Crystal, Symmetry, Case, Method, Remark, Result
2H-MoS2, P63/mmc, "P on S's site next to Re on Mo's site, 2H polytype, at the measured lattice, charge 0, atom: P with 1 Re at 2.42 Å, 2 Mo at 2.44 Å and 2 S at 3.13 Å, part of the defect", r2SCAN, -, ground-state partial charge on phosphorus from Bader analysis -0.30 e
zinc-blende InP, F-43m, "Na on In's site, charge -2", r2SCAN, -, "avg. Bader charge (4 P sites, 2.6 Å from defect center) -0.92 e; avg. Bader charge (2 In sites, 4.1 Å from defect center) 0.83 e; avg. Bader charge (9 In sites, 4.2 Å from defect center) 0.83 e"
ZrSiO4 (zirconium(IV) silicate), I41/amd, "lanthanum-phosphorus pair (LaZr–PSi), charge -2, atom: P with 3 O at 1.56 to 1.58 Å and 1 Si at 2.30 Å, part of the defect", r2SCAN, -, ground-state partial charge on phosphorus from Bader analysis 2.31 e
HfSiO4, I41/amd, "B on Si's site next to P on Si's site, charge 0, atom: P with 4 O at 1.54 Å, part of the defect", r2SCAN, -, ground-state partial charge on phosphorus from Bader analysis 3.75 e
P atom inserted into amorphous TaC, -, "inserted into the largest voids, then relaxed, average over sites", r2SCAN, a learned potential made the glass, "Bader charge of P at the saddle point of the lowest-barrier hop -0.32 e; P Bader volume in the transition state for the lowest-barrier migration hop 16.6 Å³; μ(P) at the saddle point, lowest-barrier hop 0 μ_B; shortest interatomic distance to P at the saddle point of the minimum-barrier jump 2.01 Å"